| compound | symmetry | theory | result | measured |
|---|---|---|---|---|
| CaO2 | P-6m2 | DFT-r2SCAN | ΔEf -1.95 eV/atom | CaO2 (I4/mmm): formation enthalpy -157.5 kcal/mol |
| GaGePSi | Pmn21, #31 | r2SCAN+rVV10 | volumetric mass density 4.07 g/cc; cohesive energy per atom 4.10 eV/atom | - |
| Sc2Se4Sr | Pnma, #62 | r2SCAN+rVV10 | ΔEf -2.12 eV/atom | - |
| Mg6SbSn2 | P-3m1, #164 | DFT-r2SCAN | magnetic moment per atom 0.00 μ_B/atom | - |